1. La₂Zn₆Ge₃ [P6̄2m, hexagonal]: DFT (r2SCAN) E_f -0.51 eV atom⁻¹
2. BeSn2F6 [C2]: r²SCAN+rVV10 E_f -2.77 eV atom⁻¹
3. Ta2WOs [P4/mmm]: DFT (r2SCAN) E_f -0.32 eV atom⁻¹
4. Bi₂O₂S [Cmce, orthorhombic]: r²SCAN+rVV10 E_f -1.11 eV atom⁻¹